Simulation summary

formula  system  method  remark  core-level Hf 4f7/2 binding energy (from the vacuum level of the adsorbate-free surface, calibrated to one measured line) [eV]
(001)-oriented monoclinic HfO2 after surface hydroxylation (7.6 × 10¹⁴ OH/cm² in bridging sites)  surface Hf atom (bonded to 6 O, and to N of the adsorbate; 1.1 Å below the adsorbate-free surface's top heavy atom) beside reacted Sn(NMe2)4 (turned into C8H25N4Sn (with H from the slab, on Hf and O)), 0.95 nm⁻² coverage  PBEsol ΔSCF on r2SCAN+rVV10 geometries  its lab check passed, but had no case like this; its calibration, in a metal, may not carry over; other products may be lower; less sure for a transition metal in a compound  21.04